First-principles data

Calculations on KIr2Sb2 (I4/mmm) with r2SCAN yield a shear modulus of 27 GPa and a Young's modulus of 68 GPa. With r²SCAN+rVV10, we obtain for Na2NiO2 (Immm) a shear modulus of 30 GPa and a Young's modulus of 80 GPa. Calculations on Zr4Al3 (P6/mmm) with r2SCAN yield a shear modulus of 87 GPa and a Young's modulus of 207 GPa. With r2SCAN, we obtain for NaPtCd2 (Fm-3m) a shear modulus of 23 GPa and a Young's modulus of 63 GPa. Calculations on NbNiAl (Cmcm) with PBE yield a shear modulus of 96.6 GPa and a Young's modulus of 245 GPa. Calculations on L12 DyAl3 with r2SCAN yield a shear modulus of 72 GPa and a Young's modulus of 168 GPa. With r²SCAN+rVV10, we obtain for Ca2EuPbO (P4/mmm) a shear modulus of 47.3 GPa and a Young's modulus of 112 GPa. Calculations on K2NiF4-type Ca2GeO4 with r²SCAN+rVV10 yield a shear modulus of 99 GPa and a Young's modulus of 245 GPa. Calculations on Cs2SiAs2 (Ibam) with r2SCAN yield a shear modulus of 7 GPa and a Young's modulus of 19 GPa. Calculations on Li2ZnSi (P6_3/mmc) with r2SCAN yield a shear modulus of 46 GPa and a Young's modulus of 105 GPa. With r2SCAN, we obtain for Zr4SnB2Te (P-6m2) a shear modulus of 79 GPa and a Young's modulus of 193 GPa. Calculations on K2Ba4W2O11 (P1) with r2SCAN yield a shear modulus of 24.5 GPa and a Young's modulus of 64.8 GPa. With r2SCAN, we obtain for Ti2ON (I41/amd) a shear modulus of 93.5 GPa and a Young's modulus of 248 GPa. With r2SCAN, we obtain for Nb2FeB2H (P4/mbm) a shear modulus of 172 GPa and a Young's modulus of 421 GPa. Calculations on YbGa2 (P6_3/mmc) with r2SCAN yield a shear modulus of 51 GPa and a Young's modulus of 120 GPa. Calculations on BaSc2OF6 (Amm2) with r2SCAN yield a shear modulus of 44 GPa and a Young's modulus of 116 GPa.